crystal & theory & remark & result & measured \\
\hline
Hf$_{4}$CuSi$_{4}$/InGaP$_{2}$(001) contact & r2SCAN with HSE06 band edges & this method failed its lab check & n-type Schottky barrier height 0.55 eV; p-type Schottky barrier height 1.19 eV & - \\
CuAu(101) on MgSiN2(010) (β-NaFeO2 structure) & r2SCAN+rVV10 with HSE06 band edges & - & n-type Schottky barrier height 3.22 eV & - \\
Pt$_{3}$Zn/InP(100) contact & r2SCAN with HSE06 band edges & this method failed its lab check & n-type Schottky barrier height 0.36 eV; p-type Schottky barrier height 0.97 eV & - \\
Re/O-terminated diamond(110) contact & r2SCAN with HSE06 band edges & this method failed its lab check & n-type Schottky barrier height 3.70 eV; p-type Schottky barrier height 1.59 eV & - \\
Pm-3m ScAl3(111) on Cmc21 Al4CO4(110) & r2SCAN+rVV10 with HSE06 band edges & this method failed a lab check: a barrier's change between two metals on one substrate & n-type Schottky barrier height 2.16 eV; p-type Schottky barrier height 3.05 eV & - \\
Pt(111) on rutile-structured TiO$_{2}$(101) & r2SCAN+rVV10 with HSE06 band edges & - & n-type Schottky barrier height 0.88 eV & Pt on TiO2 (rutile): Schottky barrier for electrons 0 eV (n-type, in hydrogen atmosphere) \\
trigonal HfS$_{2}$(0001) with an antiperovskite Ti$_{3}$AlN(111) overlayer & r2SCAN+rVV10 with HSE06 band edges & this method failed a lab check: a barrier's change between two metals on one substrate & n-type Schottky barrier height 0.19 eV; p-type Schottky barrier height 1.65 eV & - \\
Ni3Ge on c-BN(001) & r2SCAN with HSE06 band edges & this method failed its lab check & n-type Schottky barrier height 3.59 eV; p-type Schottky barrier height 2.19 eV & - \\
orthorhombic Si$_{2}$N$_{2}$O(110) with a hexagonal Ti(0001) overlayer & r2SCAN+rVV10 with HSE06 band edges & this method failed a lab check: a barrier's change between two metals on one substrate & n-type Schottky barrier height 2.99 eV; p-type Schottky barrier height 3.66 eV & - \\
PdSn/H-terminated diamond(100) contact & r2SCAN with HSE06 band edges & this method failed its lab check & n-type Schottky barrier height 4.91 eV; p-type Schottky barrier height 0.39 eV & - \\
Er/InAs(100) contact & r2SCAN with HSE06 band edges & this method failed a lab check: a barrier's change between two contacts on one III–V crystal; this method failed a lab check: a barrier's change between two nitrides or other such compounds on Si or Ge; 4f levels left out & n-type Schottky barrier height -0.73 eV; p-type Schottky barrier height 0.98 eV & - \\
Nb$_{5}$Si$_{3}$/β-Ga$_{2}$O$_{3}$(001) contact & r2SCAN with HSE06 band edges & this method failed its lab check & n-type Schottky barrier height 0.00 eV; p-type Schottky barrier height 4.18 eV & - \\
monolayer MoS2 on Zn(0001) & r2SCAN+rVV10 with HSE06 band edges & this method failed a lab check: a barrier's change between two contacts, against spectra & n-type Schottky barrier height 0.423 eV; p-type Schottky barrier height 1.655 eV & - \\
TaIr3 on AlGaN2(000-1) & r2SCAN with HSE06 band edges & this method failed its lab check & n-type Schottky barrier height 2.96 eV; p-type Schottky barrier height 1.22 eV & - \\
P41212 Ti5Si4(001) on P42/mnm SnO2(110) & r2SCAN+rVV10 with HSE06 band edges & this method failed a lab check: a barrier's change between two metals on one substrate & n-type Schottky barrier height -0.21 eV; p-type Schottky barrier height 3.06 eV & - \\
a-Er$_{2}$Ti$_{2}$O$_{7}$ on top of 4H-SiC & r2SCAN with hybrid band edges & a learned potential made the glass; this method failed a lab check: barrier for electrons; 4f levels left out & electron barrier height -0.003 eV & - \\